Within HSE06, PbMg2Se2Te (Immm, orthorhombic) (+2.25% strain along [001], no Poisson relaxation) is found to have an effective mass of electrons of 0.30 m₀.

Within r2SCAN, Al4B3P7 (Imm2) is found to have an effective mass of electrons of 0.36 m₀.

Within r2SCAN, Au2CdGeS4 (Pmn21, orthorhombic) (ε_biax = -0.8% in the (100) plane) is found to have an effective mass of electrons of 0.52 m₀.

S (C2/c) (+1.5% shear strain between [010] and [001]) was studied in r2SCAN, where its effective mass of electrons equals 0.54 m₀.